Computed values

CdGaPt₂ (P4/mmm)
functional: HSE06
formation energy: -0.7 eV per atom

Al5InAs6 (P-31m), -3% uniaxial strain along [1-100]
functional: LDA
volume: 18 Å³ per atom

Ba₆S₂Se₃Te (C2/m)
functional: PBEsol
volume: 35 Å³ per atom

ZrGaGe2 (I4/mmm)
functional: PET-OMAD-S (machine-learned potential)
bulk modulus: 105 GPa

CuInPd (C2/m)
functional: HSE06
calculated band gap: 0.0 eV

Cd₂HgMgTe₄ (Amm2)
functional: r2SCAN+D3(BJ)
electron effective mass: 0.08 electron masses

Al₅CoCu (Cm)
functional: LDA
density of states within about 0.2 eV of the Fermi level: 0.444 states/eV per atom

B₂BaSiTe₆ (P1)
functional: PBEsol
electron effective mass: 0.46 electron masses

BaNiZn (P6̄m2)
functional: SG4
resistivity times mean free path, ρλ (in the basal plane): 18.58 10⁻¹⁶ Ω m²
resistivity times mean free path, ρλ (along c): 21.36 10⁻¹⁶ Ω m²

NbO (Pm-3m)
functional: PET-OMat-S (machine-learned potential)
remark: without LO-TO splitting
highest zone-center phonon: 497 cm⁻¹

NiRu₂Sc₃ (Cmmm)
functional: r²SCAN
phonon-limited resistivity at 300 K: 7 μΩ cm

BiLaO₆Ra₂ (C2/m)
functional: PBEsol
electron effective mass: 0.44 electron masses

Pt₃Ta₂ (I4/mmm)
functional: r2SCAN+SOC
density of states within about 0.2 eV of the Fermi level: 0.523 states/eV per atom

SrCdAsI (R-3m), on the lattice of SrZnAsI
functional: rVV10
remark: without LO-TO splitting
highest zone-center phonon: 187 cm⁻¹

Au₂Fr₂SSe (Amm2)
functional: HISS
remark: doubtful: it includes the strain energy of another functional's geometry
energy of mixing from FrAuSe and FrAuS in the Cmcm structure: 1.946 meV/atom

TiSiC2 (R3m)
functional: HSE06
electron effective mass: 0.80 electron masses

alpha-cobalt (P6₃/mmc), applied [11̄00]–[0001] shear of +3%
functional: PET-OMat-S (machine-learned potential)
remark: without LO-TO splitting
highest zone-center phonon: 267 cm⁻¹

In₂LaO₆Sc (R3̄)
functional: SevenNet-l3i5+D3(BJ) (machine-learned potential)
volume: 15 Å³ per atom

Nb2FePtSn2 (I-42d), +3% biaxial strain in the (100) plane, other dimensions held
functional: PET-OMat-S (machine-learned potential)
energy relative to the unstrained cell: 36.51 meV/atom
mean in-plane stress, positive in tension: 9.409 GPa

r-boron nitride, +2% equibiaxial strain in (0001), other strain components zero
functional: GFN1-xTB (tight binding)
energy relative to the unstrained cell: 23.43 meV/atom
mean in-plane stress, positive in tension: 19.32 GPa

CdPb₄S₅ (I4/m)
functional: PBEsol
remark: without LO-TO splitting
highest zone-center phonon: 227 cm⁻¹

Co2NiAl (P4/mmm), at 12 GPa
functional: r²SCAN
volume: 11 Å³ per atom

BaF₈Ra₃ (Pm3̄m)
functional: r2SCAN+SOC
electron effective mass: 0.46 electron masses

zinc-blende cadmium sulfide (F4̄3m), applied [001]–[110] shear of +2.25%
functional: PET-OMat-S (machine-learned potential)
energy relative to the unstrained cell: 1.064 meV/atom
shear stress: 0.580 GPa

HfNTi₂ (Cmmm)
functional: HSE06
bulk modulus: 166 GPa

C₂Ta₃Ti (P3m1)
functional: PBEsol+SOC
density of states within about 0.2 eV of the Fermi level: 0.583 states/eV per atom

Cd₃Hg₃S₂Se₂Te₂ (Cm)
functional: MS1
remark: doubtful: it includes the strain energy of another functional's geometry
energy of mixing from Cd3Hg3Se2Te4 and Cd3Hg3Se2S4 in the Cm structure: 11.48 meV/atom

Cs2AgBiCl6 double perovskite (Fm-3m), -2.4% biaxial strain in the (001) plane, other dimensions held
functional: PBE0
calculated band gap: 3.4 eV
measured: unstrained Cs2AgBiCl6 (double perovskite, Fm-3m): band gap = 2.77 eV

Ba2TiPbO6 (Amm2)
functional: HSE06
volume: 14 Å³ per atom

CuV₅ (Cmmm)
functional: WC
density of states within about 0.2 eV of the Fermi level: 1.194 states/eV per atom

AlIn₃P₃Sb (R3m)
functional: MACE-MPA-0 (machine-learned potential)
remark: without LO-TO splitting
highest zone-center phonon: 334 cm⁻¹

AlCoHfRu (F4̄3m)
functional: LDA
density of states within about 0.2 eV of the Fermi level: 0.124 states/eV per atom
shear modulus (Hill average): 107.5 GPa
Young's modulus (Hill average): 276.9 GPa
elastic constant C11: 367.6 GPa
elastic constant C12: 141.5 GPa
elastic constant C44: 104.0 GPa